First-principles data

Hf5In4Al (space group P4/mmm, No. 123)
functional: r2SCAN meta-GGA
electrons per atom (filled shells, Hf 5d): 3.1
band centre from the Fermi level (filled shells, Hf 5d): -1.82 eV
electrons per atom (filled shells, In 5s): 1.0
band centre from the Fermi level (filled shells, In 5s): -6.37 eV
electrons per atom (filled shells, In 5p): 2.3
band centre from the Fermi level (filled shells, In 5p): -3.18 eV

C14H14N2O4S (space group P-1, No. 2)
functional: r²SCAN+rVV10
mean Bader basin volume (C): 10.4 Å³
mean Bader basin volume (H): 6.2 Å³
mean Bader basin volume (O): 17.2 Å³
mean Bader basin volume (N): 10.1 Å³
mean Bader basin volume (S): 5.7 Å³

Ti3VO8 (space group C222, No. 21)
functional: r²SCAN+U shifted to the HSE06 gap
refractive index at 589 nm (along a): 2.21
refractive index at 589 nm (along b): 2.39
refractive index at 589 nm (along c): 2.41

ScTaAl4 (space group F-43m)
functional: r2SCAN meta-GGA
permittivity at 633 nm (ε1): 9.0
permittivity at 633 nm (ε2): 33